First-principles data

When a surface Ru atom (bonded to 9 Ru, and to O and C of the adsorbate; 1.2 Å below the adsorbate-free surface's top heavy atom; one of 3 alike) beside intact adsorbed tricarbonyl(2,3-dimethylbutadiene)ruthenium on Ru(0001) slab with an ordered (2×2) overlayer of O adatoms in threefold hcp positions (¼ monolayer) (θ = 0.99 nm⁻²) is calculated with PBEsol ΔSCF on r2SCAN+rVV10 geometries (remark: its lab check passed, but had no case like this; at best metastable, as a reacted form is lower), the binding energy Eb of the ruthenium 3d5/2 level with respect to the Fermi energy after calibration to one experimental line is 279.85 eV and the Ru 3d5/2 binding energy shift relative to the substrate peak is -0.14 eV.